Relaxed structures from a DFT study of these cases:
- an O vacancy with added 2 H near the interface of amorphous HfO2 on amorphous SiO2
- an O vacancy near the interface of amorphous HfO2 on amorphous SiO2

They can include metastable forms and reference structures, such as a clean host or a free molecule. Learned potentials proposed many of the starting structures, and made any amorphous part.

A periodic cell (H2Hf40O149Si35, charge -1, net moment 1 μB), relaxed in r2SCAN:
226
Lattice="11 0 0 0 11 0 0 0 24.3671" pbc="T T T"
O 7.023 3.706 0.051
Hf 8.025 7.362 0.135
Si 7.953 2.371 0.167
Hf 3.322 10.782 0.208
O 1.193 3.252 0.564
O 0.801 8.742 0.606
O 6.976 1.272 0.911
Hf 4.312 7.607 0.898
O 9.279 2.801 1.043
Hf 10.568 4.612 1.143
O 1.646 0.265 1.246
O 6.23 8.01 1.19
O 9.009 8.72 1.391
Hf 10.802 10.448 1.415
O 8.699 5.835 1.468
Hf 7.232 10.104 1.466
O 3.962 0.92 1.864
O 3.477 9.304 1.857
O 8.96 0.158 1.967
Hf 2.185 2.091 2.09
O 0.643 5.853 2.269
O 4.124 3.392 2.531
O 3.419 6.719 2.465
Hf 5.623 1.976 2.72
O 0.118 1.352 2.809
O 5.813 10.819 2.928
O 7.353 3.03 2.958
O 0.165 9.156 3.01
Hf 9.219 1.898 3.097
O 9.792 4.131 3.203
Hf 7.874 4.994 3.205
Hf 1.592 7.638 3.198
O 7.505 9.152 3.283
O 1.462 3.427 3.432
Hf 9.297 8.297 3.401
Hf 3.709 10.467 3.497
O 5.957 5.514 3.616
Hf 3.993 5.104 3.679
O 2.503 1.005 3.924
Hf 0.375 4.981 4.334
O 8.336 6.676 4.312
O 8.163 0.618 4.352
O 10.9 7.11 4.379
O 2.733 8.772 4.421
O 5.33 1.71 4.647
O 2.171 5.991 4.582
Hf 6.654 10.106 4.852
Hf 1.149 1.992 5.072
O 10.017 2.353 5.145
O 4.662 10.185 5.219
O 3.857 3.881 5.316
O 9.234 9.112 5.298
O 7.618 4.437 5.422
O 6.127 8.165 5.402
O 4.457 6.284 5.558
O 0.274 0.183 5.67
Hf 6.529 6.231 5.744
O 1.274 3.9 5.839
O 10.158 5.311 6.002
Hf 9.193 0.346 6.072
Hf 4.09 8.358 6.107
Hf 9.834 7.332 6.2
Hf 4.45 2.218 6.39
Hf 9.058 3.639 6.539
Hf 2.775 5.159 6.599
O 2.425 1.62 6.668
O 7.289 10.671 6.683
O 8.061 6.852 7.045
O 8.383 1.856 7.127
O 0.429 8.137 7.09
O 2.748 9.598 7.349
Hf 0.85 10.173 7.255
O 3.238 6.992 7.507
O 4.875 0.611 7.568
O 5.928 2.931 7.625
O 5.119 8.772 7.798
O 9.818 10.397 7.781
O 1.215 5.617 7.91
O 0.083 3.048 8.036
O 3.437 3.686 7.967
O 5.898 5.778 8
Hf 6.782 1.012 8.23
O 8.851 4.303 8.433
Hf 1.835 2.307 8.636
Hf 1.662 7.517 8.711
O 0.938 0.47 8.759
Hf 7.798 6.064 8.932
Hf 4.149 10.213 8.956
Hf 10.861 4.733 9.17
O 9.8 6.57 9.213
Hf 5.143 4.037 9.293
Hf 4.912 7.441 9.333
H 3.537 1.297 9.489
O 6.267 10.494 9.538
O 8.473 1.196 9.626
O 0.41 9.013 9.586
O 3.152 8.468 9.691
O 6.937 7.608 9.825
Hf 10.112 10.839 9.791
O 3.959 5.761 9.964
O 5.95 2.216 10.108
O 1.488 3.842 10.136
O 6.941 4.62 10.172
H 1.712 1.65 10.418
O 1.114 6.388 10.398
Hf 8.093 2.931 10.601
O 9.063 9.297 10.68
O 9.984 3.652 10.811
Hf 10.43 7.705 10.877
Hf 7.043 9.354 10.979
O 3.921 3.612 11.054
O 4.049 10.631 11.216
O 10.633 0.891 11.349
Hf 2.617 5.206 11.443
O 5.113 8.309 11.409
Hf 4.292 1.689 11.472
Hf 0.58 2.569 11.638
O 8.973 6.624 11.826
O 7.288 10.893 12.183
Si 4.213 9.369 12.25
O 7.861 2.454 12.446
O 2.495 1.71 12.534
O 0.418 7.768 12.554
O 1.145 4.352 12.767
O 5.468 1.619 13.006
O 3.516 6.046 13.034
O 7.3 8.181 12.995
O 2.828 8.996 12.983
Si 7.039 1.205 13.076
Si 8.418 6.992 13.279
O 5.228 9.741 13.499
O 0.443 2.349 13.809
Si 1.768 1.412 13.966
O 7.726 5.776 14.084
Si 0.118 7.366 14.086
O 1.323 10.872 14.075
Si 6.236 8.677 14.173
O 9.627 4.019 14.268
Si 0.287 4.217 14.289
O 9.519 7.653 14.271
Si 4.339 6.102 14.413
Si 2.068 9.466 14.35
O 0.424 5.87 14.514
O 5.422 7.335 14.53
O 7.519 0.928 14.599
O 5.028 4.634 14.623
O 1.021 8.403 14.942
O 2.79 1.844 15.106
Si 8.431 4.715 15.103
O 7.182 9.387 15.287
O 3.179 9.705 15.488
O 7.217 3.81 15.739
Si 7.815 10.843 15.735
O 0.746 3.842 15.835
O 3.482 6.346 15.792
Si 5.607 3.912 15.964
O 9.386 10.915 16.176
O 4.981 2.445 16.297
O 9.126 5.458 16.366
Si 3.456 1.972 16.567
O 0.441 1.418 16.92
Si 3.436 10.02 17.035
O 7.097 0.231 17.127
Si 0.962 2.971 17.155
O 5.064 4.804 17.229
Si 4.174 6.168 17.251
O 4.987 9.793 17.288
O 3.252 0.586 17.358
Si 10.104 0.649 17.443
O 2.565 3.014 17.429
O 5.261 7.309 17.604
Si 8.957 5.712 17.939
O 2.549 9.05 17.962
Si 6.236 10.312 18.112
O 9.219 1.807 18.187
O 7.625 6.52 18.217
O 3.037 6.408 18.388
O 0.206 3.473 18.511
O 10.213 6.556 18.496
O 6.995 8.979 18.631
O 10.404 10.56 18.611
O 8.75 4.328 18.739
Si 6.45 7.458 18.678
Si 2.637 7.853 19.05
Si 9.717 3.091 19.051
O 5.892 0.201 19.41
O 1.212 7.698 19.734
Si 10.683 7.246 19.873
Si 9.858 10.196 20.099
O 5.963 7.038 20.171
O 3.709 8.334 20.183
O 9.835 8.587 20.228
O 8.367 10.764 20.346
Si 6.941 0.473 20.603
O 7.135 2.06 20.746
O 9.623 2.822 20.66
O 10.515 6.175 21.086
Si 4.739 7.507 21.127
O 10.828 10.887 21.202
Si 8.29 2.813 21.592
O 3.894 6.258 21.705
O 7.755 4.292 21.953
O 6.276 10.911 21.952
O 5.384 8.454 22.292
Si 0.38 0.329 22.65
O 0.942 1.869 22.595
O 5.17 4.216 22.665
Si 10.657 6.579 22.656
O 1.017 7.518 22.652
O 2.555 4.11 22.772
Si 3.843 5.127 22.881
O 8.468 2.02 23.014
Si 6.125 9.716 22.997
O 1.687 10.286 22.953
Si 6.666 4.629 23.119
O 9.403 7.442 23.124
Si 1.945 2.789 23.502
O 6.772 6.163 23.517
Si 1.567 8.696 23.578
O 10.758 5.326 23.687
O 3.171 8.634 23.846
O 7.505 9.35 23.76
O 10.412 0.04 23.879
O 3.1 1.781 24.027
O 3.905 5.916 24.281
O 5.277 10.283 24.275

A periodic cell (H2Hf40O149Si35), relaxed in r2SCAN:
226
Lattice="11 0 0 0 11 0 0 0 24.3671" pbc="T T T"
O 7.025 3.702 0.069
Hf 8.027 7.37 0.128
Si 7.963 2.372 0.174
Hf 3.308 10.778 0.223
O 1.179 3.266 0.574
O 0.775 8.742 0.578
O 6.992 1.268 0.931
Hf 4.314 7.613 0.901
O 9.286 2.805 1.057
Hf 10.581 4.629 1.145
O 6.231 8.021 1.207
O 1.634 0.262 1.278
O 9.012 8.721 1.404
Hf 10.802 10.419 1.394
O 8.705 5.839 1.467
Hf 7.24 10.098 1.475
O 3.969 0.913 1.874
O 3.447 9.296 1.883
O 8.983 0.153 1.987
Hf 2.197 2.102 2.081
O 0.643 5.878 2.29
O 4.149 3.394 2.529
O 3.427 6.72 2.477
Hf 5.636 1.973 2.711
O 0.145 1.408 2.873
O 5.817 10.812 2.938
O 7.36 3.032 2.969
O 0.181 9.145 3.012
Hf 9.23 1.901 3.095
O 9.8 4.142 3.217
Hf 7.882 4.992 3.18
Hf 1.613 7.644 3.222
O 7.517 9.155 3.304
O 1.504 3.465 3.428
Hf 9.31 8.297 3.416
Hf 3.717 10.475 3.506
O 5.964 5.523 3.613
Hf 3.999 5.102 3.67
O 2.527 1.021 3.932
Hf 0.381 4.994 4.34
O 8.328 6.673 4.314
O 8.165 0.621 4.366
O 10.907 7.117 4.414
O 2.75 8.769 4.47
O 5.342 1.704 4.648
O 2.185 5.997 4.602
Hf 6.665 10.127 4.855
Hf 1.139 2.004 5.036
O 10.002 2.358 5.164
O 4.672 10.199 5.238
O 3.88 3.891 5.326
O 9.243 9.105 5.322
O 7.606 4.433 5.426
O 6.141 8.192 5.447
O 0.268 0.191 5.644
O 4.478 6.3 5.563
Hf 6.549 6.24 5.7
O 1.283 3.901 5.84
O 10.161 5.311 6.02
Hf 9.194 0.366 6.082
Hf 4.123 8.372 6.118
Hf 9.845 7.333 6.23
Hf 4.435 2.217 6.364
Hf 9.047 3.645 6.534
Hf 2.782 5.17 6.592
O 2.422 1.617 6.653
O 7.286 10.682 6.708
O 8.056 6.823 7.052
O 0.462 8.146 7.102
O 8.381 1.86 7.155
Hf 0.865 10.182 7.212
O 2.785 9.653 7.364
O 3.254 7.007 7.514
O 4.855 0.594 7.59
O 5.923 2.891 7.617
O 9.851 10.4 7.775
O 1.23 5.628 7.914
O 5.115 8.777 7.887
O 0.075 3.043 8.032
O 3.439 3.679 7.964
O 5.877 5.772 8.05
Hf 6.789 1.006 8.251
O 8.853 4.293 8.441
Hf 1.827 2.318 8.617
O 0.982 0.45 8.742
Hf 1.68 7.521 8.726
Hf 7.811 6.05 8.944
Hf 4.105 10.282 8.928
Hf 10.864 4.731 9.158
O 9.812 6.573 9.195
Hf 5.143 4.007 9.288
Hf 4.921 7.358 9.324
H 3.514 1.294 9.462
O 8.44 1.138 9.635
O 0.437 9.008 9.614
O 6.157 10.43 9.566
O 3.211 8.487 9.678
O 6.933 7.594 9.823
Hf 10.15 10.814 9.782
O 3.943 5.747 9.956
O 5.931 2.183 10.094
O 1.484 3.843 10.13
O 6.943 4.587 10.17
H 1.708 1.656 10.401
O 1.128 6.39 10.4
Hf 8.11 2.914 10.591
O 9.081 9.285 10.663
O 9.984 3.653 10.803
Hf 10.44 7.687 10.884
O 3.924 3.608 11.048
Hf 7.081 9.353 11.001
O 3.966 10.652 11.177
O 10.618 0.9 11.326
O 5.111 8.371 11.29
Hf 4.285 1.692 11.484
Hf 2.598 5.19 11.463
Hf 0.579 2.567 11.635
O 8.962 6.618 11.808
Si 4.184 9.379 12.191
O 7.313 10.904 12.173
O 7.854 2.465 12.435
O 2.488 1.726 12.526
O 0.423 7.743 12.554
O 1.137 4.355 12.765
O 5.469 1.605 13
O 3.514 6.046 13.025
O 7.285 8.174 12.963
O 2.828 8.976 12.955
Si 7.048 1.212 13.075
Si 8.411 6.984 13.266
O 5.23 9.736 13.413
O 0.434 2.342 13.796
Si 1.762 1.411 13.963
O 1.339 10.864 14.046
O 7.716 5.776 14.074
Si 0.113 7.362 14.091
Si 6.22 8.685 14.143
O 9.51 7.657 14.249
O 9.616 4.019 14.262
Si 0.272 4.215 14.298
Si 2.078 9.456 14.334
Si 4.333 6.104 14.413
O 0.414 5.866 14.521
O 5.406 7.349 14.5
O 7.529 0.939 14.592
O 5.024 4.637 14.616
O 1.022 8.404 14.93
O 2.787 1.846 15.094
Si 8.42 4.716 15.102
O 7.162 9.405 15.247
O 3.198 9.691 15.464
O 7.207 3.808 15.729
Si 7.81 10.847 15.73
O 0.735 3.829 15.834
O 3.481 6.352 15.79
Si 5.598 3.91 15.96
O 9.379 10.904 16.174
O 4.974 2.442 16.284
O 9.113 5.465 16.36
Si 3.451 1.966 16.559
O 0.433 1.407 16.913
Si 3.438 10.007 17.019
O 7.084 0.232 17.114
Si 0.954 2.958 17.157
O 5.055 4.8 17.223
O 3.242 0.573 17.334
Si 4.171 6.167 17.253
O 4.987 9.788 17.284
Si 10.098 0.639 17.443
O 2.559 3.004 17.423
O 5.26 7.306 17.602
Si 8.949 5.707 17.938
O 2.55 9.037 17.943
Si 6.235 10.311 18.109
O 9.212 1.796 18.188
O 7.617 6.51 18.224
O 3.034 6.404 18.388
O 0.201 3.46 18.511
O 10.206 6.551 18.494
O 7.002 8.979 18.617
O 10.397 10.55 18.611
O 8.746 4.318 18.728
Si 6.449 7.46 18.678
Si 9.71 3.082 19.049
Si 2.632 7.851 19.044
O 5.895 0.197 19.41
O 1.204 7.7 19.724
Si 10.677 7.244 19.868
Si 9.854 10.191 20.101
O 5.962 7.055 20.175
O 3.697 8.333 20.185
O 9.829 8.582 20.234
O 8.365 10.761 20.358
Si 6.938 0.47 20.608
O 9.616 2.82 20.66
O 7.127 2.057 20.76
O 10.512 6.173 21.084
Si 4.733 7.512 21.129
O 10.829 10.886 21.201
Si 8.286 2.811 21.597
O 3.897 6.258 21.712
O 7.754 4.29 21.968
O 6.267 10.909 21.958
O 5.372 8.451 22.308
Si 0.38 0.338 22.643
O 0.946 1.877 22.598
Si 10.662 6.585 22.649
O 1.023 7.524 22.633
O 5.168 4.215 22.687
O 2.555 4.116 22.787
Si 3.844 5.133 22.89
O 8.472 2.021 23.023
Si 6.113 9.718 23.004
O 1.692 10.299 22.957
Si 6.666 4.625 23.134
O 9.409 7.448 23.127
Si 1.935 2.801 23.512
O 6.773 6.159 23.539
Si 1.564 8.701 23.562
O 10.77 5.342 23.695
O 7.496 9.355 23.772
O 10.415 0.052 23.878
O 3.162 8.642 23.862
O 3.074 1.796 24.084
O 3.905 5.925 24.291
O 5.264 10.283 24.287

A periodic cell (H2Hf40O149Si35, charge -2), relaxed in r2SCAN:
226
Lattice="11 0 0 0 11 0 0 0 24.3671" pbc="T T T"
O 7.036 3.717 0.036
Hf 8.036 7.362 0.143
Si 7.96 2.379 0.16
Hf 3.338 10.797 0.194
O 1.224 3.241 0.554
O 0.813 8.748 0.597
O 6.976 1.283 0.891
Hf 4.318 7.616 0.896
O 9.288 2.808 1.029
Hf 10.572 4.613 1.143
O 1.654 0.279 1.202
O 6.239 8.006 1.178
O 9.024 8.726 1.379
Hf 10.808 10.461 1.405
O 8.711 5.833 1.461
Hf 7.241 10.12 1.456
O 3.497 9.318 1.843
O 8.961 0.171 1.939
O 3.956 0.939 1.855
Hf 2.169 2.087 2.109
O 0.653 5.85 2.26
O 4.12 3.409 2.536
O 3.428 6.729 2.459
Hf 5.619 1.994 2.724
O 0.118 1.335 2.758
O 7.362 3.032 2.948
O 5.821 10.836 2.915
O 0.175 9.171 2.994
Hf 9.23 1.905 3.093
O 9.802 4.133 3.194
Hf 7.884 4.999 3.227
Hf 1.601 7.649 3.196
O 7.518 9.164 3.263
O 1.45 3.416 3.442
Hf 9.31 8.305 3.393
Hf 3.716 10.473 3.495
O 5.966 5.513 3.628
Hf 4 5.119 3.695
O 2.492 0.998 3.925
O 8.191 0.622 4.33
Hf 0.386 4.99 4.333
O 8.355 6.691 4.293
O 10.914 7.127 4.369
O 2.74 8.787 4.4
O 5.321 1.735 4.641
O 2.176 6.004 4.572
Hf 6.661 10.105 4.839
Hf 1.172 1.998 5.109
O 10.058 2.358 5.121
O 4.674 10.192 5.205
O 3.845 3.898 5.318
O 9.253 9.128 5.278
O 7.661 4.456 5.42
O 6.136 8.165 5.373
O 4.458 6.296 5.566
O 0.31 0.182 5.709
O 1.279 3.922 5.843
Hf 6.532 6.244 5.763
O 10.178 5.342 5.995
Hf 9.227 0.326 6.054
Hf 4.085 8.376 6.128
Hf 9.858 7.358 6.206
Hf 4.457 2.244 6.408
Hf 9.112 3.65 6.546
Hf 2.775 5.176 6.624
O 7.303 10.685 6.644
O 2.432 1.645 6.693
O 8.075 6.889 7.033
O 8.419 1.866 7.069
O 0.449 8.136 7.106
O 2.775 9.629 7.338
Hf 0.873 10.174 7.32
O 4.888 0.639 7.536
O 3.219 7.013 7.503
O 5.929 2.984 7.632
O 5.166 8.745 7.774
O 9.793 10.378 7.771
O 1.223 5.624 7.941
O 0.085 3.087 8.021
O 3.435 3.697 7.979
O 5.906 5.785 7.976
Hf 6.802 1.064 8.159
O 8.859 4.312 8.428
Hf 1.82 2.311 8.655
O 0.862 0.521 8.767
Hf 1.676 7.528 8.764
Hf 7.79 6.061 8.905
Hf 4.306 10.188 8.988
Hf 10.859 4.753 9.196
O 9.793 6.58 9.213
Hf 5.126 4.046 9.322
Hf 4.936 7.448 9.358
H 3.521 1.238 9.513
O 6.377 10.619 9.454
O 8.49 1.284 9.582
O 0.403 9.03 9.574
O 3.182 8.506 9.676
Hf 10.012 10.85 9.791
O 6.953 7.553 9.875
O 3.936 5.749 9.987
O 5.925 2.242 10.134
O 1.473 3.837 10.149
O 6.932 4.633 10.168
H 1.704 1.644 10.43
O 1.1 6.399 10.431
Hf 8.072 2.949 10.62
O 8.982 9.302 10.645
O 9.975 3.65 10.824
Hf 10.354 7.756 10.864
Hf 6.829 9.333 10.905
O 3.892 3.59 11.081
O 4.23 10.569 11.253
O 10.606 0.874 11.352
Hf 4.302 1.667 11.489
Hf 2.609 5.205 11.453
Hf 0.562 2.546 11.64
O 5.035 8.13 11.57
O 8.982 6.592 11.844
O 7.198 10.871 12.152
Si 4.213 9.302 12.311
O 2.481 1.63 12.534
O 7.849 2.423 12.454
O 0.351 7.843 12.548
O 1.139 4.324 12.769
O 5.451 1.64 13.045
O 7.281 8.153 13.009
O 2.775 9.046 12.987
Si 7.012 1.167 13.061
O 3.483 6.025 13.075
Si 8.397 6.975 13.278
O 5.193 9.696 13.585
O 0.437 2.336 13.815
Si 1.753 1.393 13.974
O 7.715 5.742 14.08
Si 0.079 7.375 14.066
O 1.272 10.871 14.149
Si 6.236 8.631 14.194
O 9.622 3.991 14.285
Si 0.28 4.214 14.274
O 9.483 7.632 14.293
Si 4.328 6.077 14.436
Si 2.025 9.462 14.37
O 0.397 5.871 14.466
O 7.515 0.88 14.581
O 5.01 4.603 14.645
O 5.429 7.287 14.583
O 0.992 8.38 14.952
O 2.788 1.843 15.103
Si 8.422 4.696 15.103
O 7.186 9.342 15.315
O 3.146 9.677 15.506
Si 7.81 10.808 15.724
O 7.213 3.79 15.754
O 0.759 3.863 15.824
O 3.47 6.316 15.82
Si 5.604 3.891 15.98
O 9.382 10.899 16.173
O 4.974 2.428 16.325
O 9.116 5.448 16.367
Si 3.443 1.961 16.567
O 0.425 1.432 16.9
Si 3.419 10.009 17.041
O 7.095 0.219 17.115
Si 0.954 2.98 17.138
O 5.076 4.791 17.249
Si 4.179 6.152 17.268
O 4.972 9.793 17.295
O 3.225 0.575 17.359
Si 10.097 0.651 17.426
O 2.555 3.007 17.43
O 5.261 7.302 17.613
Si 8.956 5.71 17.936
O 2.543 9.041 17.981
Si 6.229 10.314 18.105
O 9.209 1.807 18.175
O 7.639 6.537 18.224
O 3.05 6.396 18.414
O 0.193 3.481 18.493
O 10.222 6.543 18.496
O 6.981 8.984 18.642
O 10.413 10.571 18.6
O 8.738 4.329 18.74
Si 6.45 7.46 18.683
Si 9.708 3.091 19.038
Si 2.643 7.844 19.064
O 5.894 0.215 19.398
O 1.216 7.684 19.745
Si 10.684 7.242 19.872
Si 9.865 10.201 20.085
O 5.968 7.032 20.175
O 3.715 8.336 20.192
O 9.84 8.59 20.208
O 8.374 10.768 20.329
Si 6.947 0.474 20.591
O 9.626 2.818 20.647
O 7.138 2.061 20.74
O 10.51 6.178 21.088
Si 4.747 7.506 21.133
O 10.834 10.89 21.187
Si 8.295 2.815 21.584
O 3.895 6.259 21.702
O 7.762 4.296 21.935
O 6.285 10.902 21.936
O 5.395 8.452 22.292
Si 0.387 0.328 22.639
O 0.943 1.87 22.586
O 1.027 7.515 22.648
O 5.181 4.224 22.655
Si 10.665 6.58 22.659
O 2.564 4.111 22.763
Si 3.85 5.128 22.88
O 1.693 10.282 22.93
O 8.475 2.025 23.004
Si 6.14 9.715 22.993
Si 6.678 4.639 23.106
O 9.414 7.446 23.127
Si 1.967 2.778 23.488
O 6.788 6.173 23.497
Si 1.578 8.7 23.57
O 10.767 5.322 23.681
O 3.183 8.639 23.833
O 7.52 9.353 23.75
O 10.413 0.034 23.859
O 3.139 1.761 23.946
O 3.915 5.92 24.275
O 5.295 10.287 24.267

A periodic cell (H2Hf40O149Si35, charge -3, net moment 1 μB), relaxed in r2SCAN:
226
Lattice="11 0 0 0 11 0 0 0 24.3671" pbc="T T T"
O 7.04 3.701 0.022
Si 7.985 2.382 0.161
Hf 3.356 10.806 0.176
Hf 8.062 7.311 0.261
O 1.329 3.187 0.531
O 0.85 8.751 0.616
O 6.995 1.285 0.88
Hf 4.318 7.616 0.894
O 9.332 2.771 1.018
Hf 10.627 4.575 1.108
O 1.659 0.307 1.175
O 8.818 5.589 1.216
O 6.225 8.023 1.171
O 9.061 8.801 1.339
Hf 7.257 10.143 1.424
Hf 10.805 10.47 1.417
O 3.959 0.974 1.835
O 3.518 9.329 1.833
O 8.967 0.201 1.955
Hf 2.167 2.082 2.139
O 0.662 5.859 2.255
O 3.43 6.731 2.46
O 4.141 3.43 2.553
Hf 5.646 2.028 2.73
O 0.124 1.345 2.785
O 7.372 3.103 2.903
O 5.823 10.861 2.908
O 0.163 9.171 2.993
Hf 9.215 1.946 3.096
Hf 7.938 5.134 3.14
O 9.803 4.167 3.205
Hf 1.578 7.647 3.183
O 7.505 9.172 3.231
Hf 9.272 8.29 3.348
O 1.44 3.425 3.445
Hf 3.731 10.479 3.479
O 5.992 5.537 3.621
Hf 4.027 5.143 3.7
O 2.503 0.995 3.943
O 8.168 0.656 4.327
Hf 0.379 5.003 4.339
O 8.348 6.688 4.441
O 10.899 7.125 4.363
O 2.75 8.788 4.381
O 5.338 1.758 4.646
O 2.178 6.009 4.584
Hf 6.667 10.104 4.821
Hf 1.155 2 5.103
O 10.045 2.365 5.124
O 4.678 10.2 5.197
O 3.843 3.901 5.321
O 9.19 9.139 5.295
O 6.128 8.175 5.361
O 7.615 4.439 5.462
O 4.474 6.292 5.568
O 0.298 0.18 5.698
Hf 6.559 6.24 5.74
O 1.272 3.918 5.847
Hf 9.214 0.322 6.04
O 10.171 5.334 6.015
Hf 4.09 8.372 6.104
Hf 9.798 7.365 6.175
Hf 4.453 2.245 6.4
Hf 9.075 3.656 6.533
Hf 2.768 5.172 6.612
O 7.287 10.691 6.638
O 2.425 1.644 6.687
O 8.419 1.857 7.076
O 8.05 6.882 7.081
O 0.411 8.129 7.102
O 2.767 9.623 7.329
Hf 0.862 10.16 7.298
O 4.878 0.636 7.535
O 3.197 7.016 7.478
O 5.923 2.975 7.641
O 5.156 8.728 7.772
O 9.79 10.39 7.77
O 0.09 3.065 8.041
O 3.429 3.69 7.984
O 1.223 5.612 7.955
O 5.877 5.764 8.038
Hf 6.798 1.057 8.149
O 8.85 4.291 8.441
Hf 1.822 2.297 8.648
Hf 1.662 7.522 8.744
O 0.879 0.495 8.762
Hf 7.778 6.038 8.931
Hf 4.297 10.177 8.978
Hf 10.853 4.737 9.192
Hf 5.12 4.046 9.318
O 9.778 6.553 9.253
Hf 4.93 7.439 9.36
O 6.368 10.612 9.448
H 3.522 1.23 9.519
O 8.482 1.265 9.585
O 0.388 9.018 9.579
O 3.171 8.496 9.668
Hf 10.017 10.834 9.782
O 6.944 7.535 9.901
O 3.921 5.747 9.993
O 5.915 2.23 10.142
O 1.469 3.831 10.159
O 6.927 4.61 10.198
H 1.698 1.634 10.429
O 1.099 6.403 10.438
Hf 8.073 2.933 10.616
O 8.974 9.293 10.642
O 9.971 3.64 10.833
Hf 10.35 7.748 10.868
Hf 6.818 9.327 10.894
O 3.883 3.586 11.087
O 10.605 0.865 11.348
O 4.218 10.566 11.255
Hf 2.596 5.203 11.444
Hf 4.303 1.667 11.477
Hf 0.558 2.537 11.637
O 5.025 8.129 11.584
O 8.985 6.591 11.878
O 7.183 10.858 12.16
Si 4.206 9.305 12.315
O 2.475 1.625 12.537
O 7.848 2.408 12.455
O 0.344 7.856 12.559
O 1.126 4.321 12.773
O 5.443 1.637 13.047
O 7.274 8.155 13.025
O 2.769 9.046 12.997
Si 7.002 1.159 13.058
O 3.469 6.02 13.078
Si 8.394 6.986 13.301
O 5.179 9.701 13.597
O 0.426 2.33 13.819
Si 1.746 1.393 13.973
O 7.711 5.758 14.112
Si 0.072 7.382 14.073
Si 6.222 8.634 14.198
O 1.268 10.871 14.163
O 9.61 3.988 14.292
Si 0.268 4.215 14.268
O 9.479 7.65 14.316
Si 4.316 6.077 14.435
Si 2.022 9.462 14.379
O 0.378 5.874 14.466
O 7.504 0.877 14.583
O 5.413 7.29 14.586
O 5.006 4.607 14.651
O 0.993 8.378 14.964
O 2.78 1.848 15.104
Si 8.42 4.699 15.118
O 7.166 9.342 15.328
O 3.143 9.68 15.517
Si 7.795 10.809 15.729
O 7.207 3.797 15.771
O 0.753 3.868 15.819
O 3.456 6.313 15.82
Si 5.597 3.898 15.988
O 9.367 10.899 16.181
O 4.964 2.435 16.333
O 9.128 5.44 16.381
Si 3.432 1.968 16.568
O 0.413 1.439 16.896
O 7.078 0.228 17.117
Si 0.942 2.988 17.133
Si 3.406 10.017 17.053
O 5.066 4.798 17.256
Si 4.17 6.16 17.267
O 4.956 9.806 17.322
O 3.209 0.585 17.363
Si 10.088 0.656 17.428
O 2.542 3.015 17.43
O 5.254 7.312 17.597
Si 8.951 5.717 17.946
O 2.525 9.05 17.988
Si 6.22 10.328 18.12
O 9.201 1.815 18.172
O 7.629 6.547 18.202
O 3.042 6.407 18.412
O 0.179 3.493 18.483
O 10.208 6.55 18.518
O 6.972 8.992 18.643
O 10.417 10.578 18.599
O 8.722 4.335 18.748
Si 6.44 7.467 18.673
Si 9.698 3.099 19.039
Si 2.634 7.851 19.071
O 5.896 0.235 19.408
O 1.209 7.686 19.751
Si 10.676 7.248 19.896
Si 9.867 10.212 20.088
O 5.957 7.027 20.157
O 3.715 8.343 20.186
O 9.832 8.601 20.214
O 8.377 10.789 20.307
Si 6.954 0.492 20.601
O 9.632 2.825 20.643
O 7.146 2.079 20.75
O 10.504 6.189 21.108
Si 4.747 7.51 21.129
O 10.834 10.897 21.186
Si 8.307 2.832 21.594
O 3.894 6.263 21.691
O 7.793 4.319 21.945
O 6.31 10.899 21.939
O 5.406 8.46 22.269
Si 0.393 0.323 22.644
O 0.951 1.862 22.573
O 5.216 4.25 22.634
O 1.033 7.531 22.643
O 2.611 4.081 22.725
Si 10.701 6.551 22.692
Si 3.869 5.126 22.868
O 1.692 10.274 22.923
O 8.498 2.031 23
Si 6.164 9.704 22.994
Si 6.704 4.664 23.119
O 9.447 7.361 23.229
Si 2.032 2.737 23.446
O 6.788 6.192 23.53
O 10.924 5.262 23.642
Si 1.591 8.702 23.576
O 7.537 9.336 23.747
O 3.216 1.69 23.787
O 3.2 8.642 23.819
O 10.415 0.027 23.859
O 3.91 5.915 24.264
O 5.314 10.294 24.257
